First-principles data

Task: estimate the DFT-r2SCAN result for Au2TiAl (Fm-3m).
Answer: theoretical band gap 0.00 eV

Q: What does DFT-r2SCAN give for Ti8MnGe2 (Immm)?
A: The plasma frequency is 1.86 eV, the rms Fermi velocity is 1.81 ×10⁵ m/s, the resistivity times mean free path is 28.5 ×10⁻¹⁶ Ω m², the lowest plasma frequency is 1.44 eV, the highest plasma frequency is 2.39 eV and the resistivity times mean free path along best axis is 18.9 ×10⁻¹⁶ Ω m².

Q: What does DFT-r2SCAN give for ZnZr3Hf2 (P4/mmm)?
A: The field gradient Vzz (Hf) is 1.74 ×10²¹ V/m², the field gradient's asymmetry (Hf) is 0.00, the quadrupole coupling size (Hf) is 142 MHz, the highest NQR line (Hf) is 30.3 MHz, the field gradient Vzz (Zn) is -1.86 ×10²¹ V/m² and the field gradient's asymmetry (Zn) is 0.00.

Task: estimate the DFT-r2SCAN result for In8Mg (I4/mmm).
Answer: unscreened plasma energy of free electrons 7.92 eV, lowest plasmon 11.39 eV, plasmonic quality −ε1/ε2 at 633 nm 2.7, sunlight absorbed by an opaque piece 9 %, daylight through a 10 nm film 14 % and width of hyperbolic range 0.00 eV

Task: estimate the r2SCAN+U result for CrMgSi2O6 (C2/c).
Answer: elastic constant (C46) -1.0 GPa

Q: What does r2SCAN+rVV10 give for Pt(NO3)2 (platinum dinitrate) (P21/c)?
A: The elastic constant (C44) is 40.5 GPa, the elastic constant (C55) is 12.9 GPa, the elastic constant (C66) is 13.8 GPa, the elastic constant (C15) is -7.1 GPa, the elastic constant (C25) is -7.7 GPa and the elastic constant (C35) is -13.2 GPa.

Q: What does DFT-r2SCAN give for BaNb2O6 (barium metaniobate) (C2/m)?
A: The mean electron mass is 1.20 m_e.

Q: What does DFT-r2SCAN give for Na2LiBN2 (C2/m)?
A: The energy above hull is 31 meV/atom, the cohesive energy is 3.98 eV/atom and the density is 2.15 g/cm³.

Task: estimate the DFT-r2SCAN result for SnRh2Ba2 (C2/c).
Answer: nearest neighbours (Rh–Rh) 2.71 Å, nearest neighbours (Rh–Sn) 2.73 Å and nearest neighbours (Ba–Rh) 3.27 Å

Task: estimate the DFT-r2SCAN result for Zn3Y (Pnma).
Answer: states at the Fermi level 0.42 per eV per atom

Q: What does DFT-r2SCAN give for GaTaNi2 (P63/mmc)?
A: The magnetisation is 0.047 T and the spin polarisation at Fermi level is 22 %.

Task: estimate the DFT-r2SCAN result for Pu (plutonium) (P21/m).
Answer: mean Bader charge (Pu) 0.00 e